Q: What does HSE06 on r2SCAN+rVV10 geometries give for orthorhombic Pca2₁ Hf0.5Zr0.5O2 ((011) layer under equibiaxial strain of +1%, one Hf16Zr16O64 special quasi-random cell, domain-wall-free polarization reversal through the tetragonal phase) (remark: not checked against measurements)?
A: The activation barrier for ferroelectric switching is 63.1 meV per formula unit.

Q: What does DFT (r2SCAN) give for a Ga atom (bonded to 4 O at 1.82 to 1.88 Å) (the lower in coupling of 2 such) in amorphous Ga-Zn mixed oxide with a molar Ga-to-Zn ratio of 5:1 (defect-free quenched configuration #3) (remark: such values missed their lab check; a learned potential made the glass)?
A: The nuclear quadrupole coupling constant C_Q of ⁷¹Ga is -20.5 MHz and the η (EFG) is 0.52.

Task: estimate the r2SCAN ΔSCF on r2SCAN+rVV10 geometries result for a surface O atom (bonded to H and 2 Hf; donating an H bond to O; 0.3 Å below the adsorbate-free surface's top heavy atom) beside the adsorbed product of the step O-H* + O-HfCl3* → (O)2HfCl2* + HCl (earlier: HfCl4 binds at O-H and loses Cl as HCl) on hydroxylated monoclinic HfO2(001), with 7.6 bridging OH per nm² (coverage 0.95 per nm²) (remark: its lab check passed, but had no case like this; the product may have lower forms).
Answer: O 1s binding energy (referenced to the vacuum level of the adsorbate-free surface, calibrated to one measured line) 536.21 eV, O 1s BE shift from the substrate signal 0.91 eV, initial-state term of ΔE_B(O 1s) relative to the substrate line 0.12 eV and screening component of the substrate-referenced oxygen 1s binding-energy shift 0.79 eV

Q: What does HSE06 (relaxed in HSE06) give for interstitial H in non-crystalline In-W oxide of metal ratio In:W = 14:1 (structure 1, 156 atoms per cell, E_F = E_C, μ = ½E(H2)) (remark: a learned potential made the glass; the activation energy is too high, to judge by measurements on In-Ga-Zn oxides)?
A: The formation energy of the most stable site plus percolation barrier for migration, charge +1 is -0.07 eV.

Q: What does LAK on r2SCAN geometries give for an O atom (bonded to 3 Ga; 3.06 Å from the defect) at an O vacancy holding one H (charge -1; as H on metal; the missing O was bonded to 1 In and 2 Ga; nearest metals Ga at 1.7 Å, Ga at 2.1 Å, Ga at 2.5 Å, In at 3.2 Å and In at 3.4 Å) in amorphous In-Ga-Zn-O (In:Ga:Zn = 1:2:1) (remark: such values missed their lab check; a learned potential made the glass; metals trap two of the electrons, and in HSE06 such forms are almost never as stable as charge +1; includes a lasting rearrangement of the glass)?
A: The ¹⁷O quadrupolar coupling constant C_Q is 5.54 MHz.

Q: What does binary-encounter-Bethe (BEB) theory on Hartree-Fock orbitals with an ωB97M-V threshold give for gaseous SiHI (name: iodosilylene) (remark: this method missed its lab check)?
A: The peak electron-impact TICS is 9.65 Å².

Task: estimate the ωB97X-D3(BJ) result for the encounter complex in the gas-phase protolytic reaction of Ti(NH2)I3 with NH3 yielding Ti(NH2)2I2 and HI (singlet state).
Answer: H–I distance (bond formed in the reaction) 3.20 Å and H–I Mayer BO (bond made in the reaction) 0.00

Q: What does LAK on r2SCAN geometries give for an O atom (bonded to 1 In, 1 Ga and 2 Zn; 2.40 Å from the defect) at an O vacancy holding one H (charge -1; as H on metal; the missing O was bonded to 1 Ga and 2 Zn; nearest metals Zn at 1.6 Å, Ga at 1.6 Å, Zn at 2.6 Å, Zn at 2.7 Å and Zn at 3.4 Å) in amorphous In-Ga-Zn oxide (In:Ga:Zn = 2:1:1) (remark: such values missed their lab check; a learned potential made the glass; it may ionize in a larger cell; metals trap two of the electrons, and in HSE06 such forms are almost never as stable as charge +1)?
A: The ¹⁷O quadrupolar coupling constant C_Q is -2.61 MHz.

Task: estimate the optB88-vdW//rev-vdW-DF2 result for the reaction MoH2Cp2* → MoH2(cyclo[CCHCHCHCH])(Cp)* + H* on Mo(321) precovered with 10.8 NH per nm² (1.67 nm² of surface per periodic cell) (remark: the same calculation in rev-vdW-DF2 missed its lab check on clean surfaces' barriers; a pose with a barely broken bond is lower; an adsorbed state may be short-lived).
Answer: intrinsic activation energy of the surface step, from the adsorbed reactant 1.36 eV

Q: What does HSE06 on r2SCAN geometries give for an O atom (bonded to 1 In and 2 Ga; to 2 In and 2 Ga without the defect; 2.84 Å from the defect) at interstitial H (charge -1; as a hydroxyl; nearest metals Ga at 2.4 Å, Ga at 2.5 Å, In at 2.5 Å, Ga at 3.3 Å and Ga at 3.5 Å) in amorphous In-Ga-Zn-O (In:Ga:Zn = 1:4:1) (remark: such values missed their lab check; a learned potential made the glass; the structure isn't a minimum in HSE06; metals trap two of the electrons, and in HSE06 such forms are almost never as stable as charge +1; includes a lasting rearrangement of the glass)?
A: The ¹⁷O quadrupolar coupling constant C_Q is 6.35 MHz.

Q: What does HSE06 ΔSCF on r2SCAN+rVV10 geometries give for an S atom (in F3S; bonded to 3 F, and to N of the surface) of reacted SF6 (split into F3S (on N), F (on N) and 2 × F (on Ga)) on clean GaN(10-10) (coverage 1.01 × 10¹⁴ cm⁻²) (remark: its lab check passed, but had no case like this; other products may be lower; less sure, as electrons probably drifted into a level that the hole pulls down)?
A: The S 2p3/2 binding energy (referenced to the vacuum level of the adsorbate-free surface, calibrated to one measured line) is 173.64 eV.

Q: What does DFT (r2SCAN) give for the oxygen–hydrogen complex (O_N–H_i) in w-AlN (total magnetic moment 0 μB for q = +2 and 1 μB for q = +1, metastable configuration at q = +2) (remark: one charge is never the lowest (negative U); the pair isn't bound at some charges; from an extrapolated curve; such values missed their lab check)?
A: The energy released on relaxing charge state +1 from the equilibrium geometry of charge state +2 to its own is 2.77 eV.

Q: What does HSE06 on r2SCAN geometries give for a Ga atom (with a share of the trapped electrons; neighbours O at 1.91, 1.93 and 2.02 Å; nearest metal Ga at 2.40 Å; 1.63 Å from the defect) at an O vacancy holding one H (charge -1; as H on metal; the missing O was bonded to 3 Ga; nearest metals Ga at 1.6 Å, Ga at 1.9 Å, Ga at 2.1 Å, Ga at 3.2 Å and Ga at 3.4 Å) in amorphous Ga2O3 (remark: such values missed their lab check; a learned potential made the glass; metals trap two of the electrons; the sign means little, as η is near 1)?
A: The nuclear quadrupole coupling constant C_Q of ⁷¹Ga is -33.4 MHz and the η (EFG) is 0.88.

Q: What does binary-encounter-Bethe (BEB) theory on G0W0 levels//ωB97X-D3(BJ) give for gaseous SH(NEtMe) (name: (ethylmethylamido)hydridosulfur) (remark: not checked against measurements)?
A: The electron energy at the peak of the ionisation cross section is 71 eV.

Q: What does ωB97X-D3(BJ) give for the gas-phase protolysis Pt(MeCp)(CH3)3 + (CH3)3CNH2 → Pt((CH3)3CNH)(MeCp)(CH3)2 + CH4?
A: The new Pt–N bond length in the first product is 2.03 Å, the Mayer bond order of the new Pt-N bond in the first product is 0.80, the Hirshfeld partial charge on the Pt atom of the first product is 0.53 e, the new H–C bond length in the second product is 1.10 Å and the second-product Mayer bond order for the newly created H–C bond is 1.00.

Q: What does ωB97X-D3(BJ) give for the transition state of the gas-phase protolysis Sc(MeCp)3 + N2H4 → Sc(NH2NH)(MeCp)2 + MeCpH (singlet path; MeCpH: 1-methylcyclopentadiene)?
A: The length of the forming H–C bond is 1.37 Å and the H–C Mayer bond order (forming bond) is 0.53.

Q: What does hybrid DFT (HSE06) give for a manganese interstitial (Mn_i) in Aurivillius-phase Ta2Bi2SrO9 (space group Cmc2_1) (remark: a lower state may be missing; less sure for a partly filled d or f shell; an unsure finite-size correction; the carriers may be the host's own; a charge may not be stable; the host's gap is unsure; this method missed its lab check)?
A: The (5+/7+) level relative to the valence band maximum is 0.34 eV and the (5+/7+) level's depth below the conduction band minimum is 3.42 eV.

Q: What does HSE06 on r2SCAN geometries give for an O atom (bonded to 2 In and 1 Zn at 1.94 to 2.17 Å) in amorphous In-Zn mixed oxide with a molar In-to-Zn ratio of 1:5 (defect-free quenched configuration #5) (remark: such values missed their lab check; a learned potential made the glass)?
A: The ¹⁷O quadrupolar coupling constant C_Q is 4.02 MHz.

Q: What does DFT (r2SCAN) give for a Zn atom (bonded to 4 O; 3.84 Å from the defect) at an O vacancy (charge +2; the missing O was bonded to 1 Ga and 2 Zn; nearest metals Zn at 2.3 Å, Zn at 2.4 Å, Zn at 2.9 Å, Ga at 3.0 Å and Ga at 3.1 Å) in amorphous In-Ga-Zn oxide (In:Ga:Zn = 1:3:6) (remark: not checked against measurements; a learned potential made the glass; includes a lasting rearrangement of the glass; without the cell's charged background, about 0.2 eV higher per unit of positive charge; with the core hole its sign may differ)?
A: The initial-state Zn 1s core-level binding energy shift relative to the Zn average in the defect-free film is 0.03 eV and the initial-state contribution to the Zn 1s binding energy shift, referenced to the same atom with no defect present is 0.06 eV.

Task: estimate the harmonic transition-state theory on RPBE//rev-vdW-DF2 result for the reaction Al(CH2CHCH2)(N(CH3)2)* → Al(N(CH3)2)* + CH2CHCH2* on Al-terminated NiAl(100).
Answer: log10 k_fwd (s⁻¹) at 200 °C 4.7, log10 k_fwd (s⁻¹) at 300 °C 6.2, log10 k_fwd (s⁻¹) at 400 °C 7.2 and log10 of the site-normalized backward rate constant in s⁻¹ at unit coverages, 300 °C 2.4

Task: estimate the optB88-vdW//rev-vdW-DF2 result for the reaction Ru(EtCp)2* → Ru(cyclo[C(CHCH3)CHCHCHCH])(EtCp)* + H* on Al-terminated RuAl(100) precovered with 4.3 C2H5 per nm² (1.61 nm² cell) (remark: the same calculation in rev-vdW-DF2 missed its lab check on clean surfaces' barriers).
Answer: intrinsic activation energy of the surface step, from the adsorbed reactant 1.77 eV, E_TS relative to the gas-phase reactant 0.89 eV and transition-state energy relative to that on the clean surface, both referenced to the gas phase 0.50 eV

Task: estimate the DD-RSH-CAM result for substitutional chromium on the zinc site (CrZn) in ordered Mg0.5Zn0.5Se (space group P-4m2) (alloy with an ordered atomic arrangement) (remark: this method missed its lab check on levels).
Answer: ZPL (e⁻ capture at q = +1) 3.10 eV, reorganization energy for electron capture by the q = +1 defect 0.50 eV, average vibrational quantum for electron capture by a centre of charge +1 29 meV, lower limit of the Huang-Rhys parameter for electron capture at q = +1 17.2, classical barrier for electron capture by multiphonon emission at a center of charge +1 3.39 eV and E_em (radiative e⁻ capture, initial charge +1) 2.60 eV

Task: estimate the DFT (r2SCAN) result for an O atom (bonded to 3 Ga at 1.84 to 2.08 Å) in amorphous Ga-Zn mixed oxide with a molar Ga-to-Zn ratio of 1:2 (defect-free quenched configuration #5) (remark: such values missed their lab check; a learned potential made the glass).
Answer: ¹⁷O quadrupolar coupling constant C_Q 4.82 MHz and η (EFG) 0.71

Q: What does r2SCAN+rVV10 give for Hf0.5Zr0.5O2 (polar orthorhombic, No. 29) doped with Al on 6.25% of cation sites and H on 3.12% of anion sites (fully relaxed, one Hf15Zr15Al2O62H2 SQS, uniform switching through the tetragonal P4_2/nmc structure)?
A: The V‡ per cation site is 33.40 Å³ and the calculated E_g (at the transition state) is 4.5 eV.